Computed values

formula & space group & theory & result \\
\hline
Co2MnO6 & C2/m & r2SCAN+U+rVV10 & nearest neighbours (Co–O) 1.86 Å; nearest neighbours (Mn–O) 1.89 Å \\
monoclinic double perovskite La2CoFeO6 & - & r2SCAN+U & nearest neighbours (Co–O) 1.93 Å; nearest neighbours (Fe–O) 2.00 Å; nearest neighbours (La–O) 2.42 Å \\